Simulation summary

Task: estimate the HSE06 result for an O vacancy holding one H (charge 0; as H on metal; the missing O was bonded to 2 In and 1 Ga; nearest metals Ga at 1.7 Å, In at 2.0 Å, In at 2.4 Å, Ga at 3.3 Å and Zn at 3.4 Å) in a-InGaZnO$_4$ (cooling rate 3 K/ps) (remark: not checked against measurements; a learned potential made the glass; it may ionize in a larger cell).
Answer: energy relative to the average of the states with one more and one fewer electron (positive means this form is never stable) 1.16 eV

Task: estimate the DD-r2SCAN result for Al$_{Si}$-C$_{i}$ in silicon (net spin 1 μB at charge 0 and 0 μB at charge -1, in a metastable form at charge -1).
Answer: (−/0) charge transition level above the VBM 0.91 eV and (−/0) charge transition level below the CBM 0.24 eV

Task: estimate the harmonic transition-state theory on rev-vdW-DF2 result for Si$_3$H$_8$(ads) → SiH$_3$SiH$_2$(ads) + SiH$_3$(ads) on iPr-dad-precovered Co/Si-terminated CoSi(100) (0.6 iPr-dad per nm²) (1.56 nm² cell, iPr-dad: 1,4-diisopropyl-1,4-diazabutadiene) (remark: this method missed its lab check on clean surfaces' barriers).
Answer: common logarithm of the rate constant of the back reaction in s⁻¹ per site, at 300 °C and unit coverages 4.2 and log10 of the probability of reaction per impinging gas molecule at 300 °C, provided the layer does not block it 0.0

Q: What does r²SCAN give for one impact of a neutral 25 eV Ar atom on SiO$_2$ α-cristobalite (101) surface with 4.9 Si–H/nm² (incident along the normal, on a line that passes 0.66 Å from H 0.8 Å above the top and 1.16 Å from Si 0.5 Å below the top, slab at 0 K) (remark: not checked against measurements; an atom too slow to escape was removed all the same; one trajectory, not a mean)?
A: The net energy change of the relaxed slab plus any departed species at rest, relative to the pristine slab and the free projectile is 4.39 eV.

Q: What does r2SCAN-D4//ωB97X-D3(BJ) give for the gas-phase dissociative electron attachment e⁻ + TeMe(NiPr2) → TeMe + NiPr2⁻ (remark: not checked against measurements)?
A: The minimum energy thermochemically required for the reaction at 0 K is 0.79 eV.

Q: What does r2SCAN+rVV10 give for one triplet O2 molecule in amorphous phase of ZrSiO$_4$ (at one cell's bottleneck, in a ring of 1 Zr, 5 Si and 6 O atoms, centred 1.55 Å from the nearest atom of the undisturbed glass, closest contact O to Zr 2.33 Å) (remark: not checked against measurements; a learned potential made the glass; the search can miss sites where the gas takes an electron or reacts; a lower path may be missing)?
A: The energy barrier for permeation from the gas phase to the highest saddle point on the most favourable path through the glass is 1.98 eV, the diffusion energy barrier ΔE$_{diff}$ (top of the easiest pathway through the glass, with the lowest-energy site as zero) is 2.19 eV and the ZPE correction to the permeation barrier is 0.07 eV.

Task: estimate the RPBE on r2SCAN geometries result for a Cd$_{Mo}$ center in molybdenum disilicide (space group I4/mmm) (rich limits set by the pure elements or spontaneous vacancies, ignoring other compounds) (remark: not checked against measurements; may not be converged with the cell's size).
Answer: heat of solution of bulk cadmium at the Mo-rich limit 4.86 eV and heat of solution of bulk cadmium at the Si-rich limit 3.48 eV

Task: estimate the RPBE on rescaled rev-vdW-DF2 geometries result for Ta substituted for one Si atom 5.4 Å below the Si-terminated C49-TiSi$_2$(021) surface (axes a < c < b) (remark: the same calculation in rev-vdW-DF2 missed its lab check on pure metals; the real surface would probably be partly covered by its own adatoms).
Answer: ΔE$_{sub}$ (Ta from Ta(s), Si to Si(s)) 1.37 eV

Task: estimate the PBEsol on r2SCAN geometries result for vacancy-mediated migration of Ni in molybdenum phosphide (space group P$\bar{6}$m2) (on P's site, paired with a vacancy of P) (remark: the same calculation in r2SCAN missed its lab check; an upper bound).
Answer: Q at fixed vacancy concentration 1.85 eV

Q: What does r2SCAN+rVV10//rev-vdW-DF2 give for the decomposition HCOOH* → HCO* + OH* at 1.3 (Cp) nm⁻² precoverage on Ru(0001) (1.59 nm² cell) (remark: not checked against measurements; an adsorbed state may be short-lived)?
A: The reaction energy relative to isolated adsorbed species, without coadsorbate interactions is -0.63 eV.

Task: estimate the HSE06 on r2SCAN geometries result for an O atom (bonded to 2 Ga at 1.84 to 1.90 Å) in Ga$_2$O$_3$ (amorphous) (defect-free, quenched sample 6) (remark: such values missed their lab check; a learned potential made the glass).
Answer: ¹⁷O C_Q -4.83 MHz

Task: estimate the r²SCAN result for La on Zr's site next to Si on Hf's site in HfZrO4 (space group Pc) (polar orthorhombic phase, Hf and Zr in alternate (001) planes, charge -1, C1 symmetry, local vibrational mode: the 2nd highest of 3) (remark: its lab check passed, but had no case like this; may lie within the host's longitudinal optical band).
Answer: ²⁸Si→³⁰Si isotope shift of the harmonic frequency for the defect's Si atom -6.8 1/cm and change in harmonic vibrational frequency on ¹⁸O labelling of one ¹⁶O lying 1.68 Å from the Si of the defect -9.3 1/cm

Q: What does HSE06 ΔSCF on r2SCAN+rVV10 geometries give for a surface Zn atom (bonded to 3 O, and to N of the adsorbate; 1.0 Å below the adsorbate-free surface's top heavy atom) beside the adsorbed product of the step O-H* + Ta(NMe2)5 → O-Ta(NMe2)4* + HNMe2 on hydroxyl-terminated wurtzite ZnO(0001) with bridging OH at a surface density of 5.6 nm⁻² (coverage 0.92 per nm²) (remark: its lab check passed, but had no case like this; the slab has an unscreened polarization field; the slab's own field lowers the top's lines by roughly 0.2 eV against the substrate's; its calibration, in a metal, may not carry over; the product may have lower forms)?
A: The BE(Zn 2p3/2) relative to E$_{vac}$ of the surface prior to adsorption (single-line experimental calibration) is 1024.10 eV.

Task: estimate the HSE06-D3(BJ)//r2SCAN+rVV10 result for the ligand transfer F* + Al(CH3)3 → CH3* + AlF(CH3)2, which hands CH3 to a top La atom (originally bonded to 9 F; already with 2 CH3 in place of as many F) on (0001)-oriented LaF$_3$ surface (1.33 nm² cell) (remark: r2SCAN+rVV10 missed its lab check on barriers; a higher saddle may lie on the way; the barrier may be largely the molecule's release from another site; the ligand ends on another atom).
Answer: overall energy barrier, desorption included (largest energy rise from any state to any later state) 2.47 eV

Q: What does r²SCAN give for a Ga atom (bonded to 4 O; 3.78 Å from the defect) at interstitial H (charge -1; as a hydroxyl; nearest metals Ga at 2.3 Å, Zn at 2.4 Å, Ga at 2.5 Å, Ga at 2.5 Å and Zn at 2.7 Å) in amorphous ternary oxide containing gallium and zinc in a mole ratio of 2 to 1 (remark: not checked against measurements; a learned potential made the glass; metals trap two of the electrons; includes a lasting rearrangement of the glass; without the cell's charged background, about 0.2 eV higher per unit of positive charge; with the core hole its sign may differ)?
A: The initial-state ΔBE(Ga 1s) vs. the Ga mean in the defect-free film is 0.10 eV and the ΔE$_B$(Ga 1s, initial state) with respect to the same site in the defect-free cell is -0.03 eV.

Task: estimate the RPBE on rescaled rev-vdW-DF2 geometries result for a single iridium atom substituted into the tantalum lattice 2.2 Å beneath the (110) face (remark: the same calculation in rev-vdW-DF2 missed its lab check on pure metals).
Answer: ΔE$_{sub}$ (Ir from Ir(s), Ta to Ta(s)) -1.39 eV and segregation energy ΔE$_{seg}$ referenced to a like site 4.6 Å beneath the surface (negative values favour this site) 0.45 eV